DFT results

compound; symmetry; case; functional; remark; result
ErRe₂; P6₃/mmc; -; r²SCAN; -; "density 16.40 g/cm³; energy above competing phases -229 meV/atom; states at Fermi level 0.70 per eV per atom"
Sc3AsSe3; I4132; -; r²SCAN; -; bulk modulus 61 GPa
Li₈NiMn₃O₁₂; P2; -; r²SCAN+rVV10; -; "density 4.06 g/cm³; energy above competing phases 2 meV/atom; cohesive energy 4.75 eV/atom"
Li₆BaHf₂Ti₆O₂₀; R3̄; neutral O vacancy, in the oxygen-rich limit; r²SCAN+U; -; defect formation energy 5.50 eV
BaLa₂W₆Si₆C₃; P4/mmm; -; r²SCAN; -; computed band gap 0.00 eV
Rb5Sc5In8O21; P1; -; r²SCANh; -; "computed least direct gap 3.23 eV; computed band gap with spin-orbit coupling 2.90 eV; density 5.31 g/cm³; energy above competing phases 52 meV/atom"
La₄Zn₃O₉; Pnma; -; HSE; -; computed band gap 3.43 eV
strontium; Fm3̄m; (110) surface plane; r²SCAN+rVV10; -; surface energy 0.53 J/m2
Fe₁₅Co₁₂Cu₂Ga₃; P4/mmm; -; r²SCAN; -; bulk modulus 188 GPa
PrCoGe; P4/nmm; spin polarisation off; r²SCAN; -; energy of formation -0.53 eV/atom
LiSbTe2; R-3m; -; r²SCAN+rVV10; -; energy of formation -0.50 eV/atom
Rb2MgCdF6; P4/mmm; -; r²SCAN; -; bulk modulus 71 GPa
K₂Hf₆P₃Te₆; P3̄1m; -; r²SCAN+rVV10; -; energy of formation -1.24 eV/atom
Zr₁₂TlInC₆Te₄; P6̄; -; r²SCAN; -; "density 7.55 g/cm³; cohesive energy 6.25 eV/atom; states at Fermi level 0.254 per eV per atom"
RbBaBiF₆; P6̄; -; r²SCAN+U; -; energy of formation -3.25 eV/atom
Mn₂Si; Cmcm; (001) surface plane; r²SCAN; on (001), with the saddle 0.02 eV below the gas; barrier to splitting gaseous NH3 in r2SCAN 0.00 eV